Computed values

Within r2SCAN+rVV10//rev-vdW-DF2, the step in which adsorbed NH2 and adsorbed O react to give adsorbed NH and adsorbed OH on Ru(10-15) (remark: not checked against measurements) is found to have a reaction energy at infinite separation of the adsorbed species of 0.34 eV.